Computed values

TaSi3Ge4 (space group P-43m) / PET-OMat-S (machine-learned potential) / Voigt–Reuss–Hill shear modulus: 27.07 GPa / Hill Young's modulus E_H: 71.75 GPa / highest zone-center phonon frequency of the computed cell: 354.0 cm-1 / mixing energy relative to SiGe and TaGe in the F4̄3m structure: 119.5 meV atom⁻¹ / isotropic Poisson ratio (VRH): 0.325 / longitudinal acoustic velocity (polycrystalline average): 4.590 km s⁻¹
Sn₂Te₃ (space group R3̄m), two-dimensional crystal, 2-layer stack / GGA-PBEsol / workfunction: 4.84 eV
Cr₂Ti (space group Fd3̄m) / HSE12s / DOS within ~0.4 eV of E_F: 0.428 states/eV per atom
Sn₂Cu₂AgNi₃ (space group P4̄m2), platinum-on-silver substitution, 1 of 4 replaced / GGA-PBEsol / DOS within ~0.4 eV of E_F: 0.504 states/eV per atom
Ag₄Mg₂Sr (space group I4/mmm) / r2SCAN+SOC (remark: doubtful: it includes the strain energy of another functional's geometry) / E_form: -0.23 eV/atom
Al2SSe2 (space group Imm2), (110) surface, 10.8 Å film / r²SCAN / surface energy: 0.49 J/m2
SnAgSiP₃ (space group P1) / GGA-PBEsol / compression modulus: 78 GPa
Rh₄LaMg (space group F4̄3m), neutral rhodium on the lanthanum site, pure-element reservoirs, 24-atom supercell / MS-PBEl (remark: doubtful: it includes the strain energy of another functional's geometry) / E_f: 2.80 eV
ThNCl(101) slab (space group P4/nmm), 10.5 Å thick film / r2SCAN+D3(BJ)-ATM / E_vac − E_VBM: 4.50 eV
NpLi₂Na₂O₅(010) slab (space group Cm), 9.0 Å thick film / HSE / largest atomic spin magnetic moment: 1.001 Bohr magnetons
Sc₃Sb₂Te(010) slab (space group C2/m), 12.3 Å thick film / r²SCAN / surface energy: 1.22 J/m2
AgPd₂Sc₄, (0001)-oriented film, ~15 Å thick, indexed on the ordered crystal's axes, outermost Sc replaced by Lu / GGA-PBEsol / mean nearest-neighbour (NN) spacing: 2.804 Å / height difference Δz between the highest and lowest atoms: 13.33 Å / shortest interatomic distance between a substituted site and the remainder of the film: 2.929 Å
Nb5S2 (space group I4/mmm), (110) surface, 9.5 Å film / BLYP (remark: doubtful: it includes the strain energy of another functional's geometry) / surface energy: 1.04 J/m2
Fe5Pt4Pd (space group P2/m), (110) surface, 4.6 Å film / PBEsol+DMFT / calculated band gap: 0.00 eV
MnAuCs₂Br₆ (space group I4/mmm) / HLE16 / magnetic moment: 0.40 μ_B/atom
SnVS₄ (space group C2/m), two-dimensional crystal, 2-layer stack / r2SCAN+D3(BJ) / calculated band gap: 0.00 eV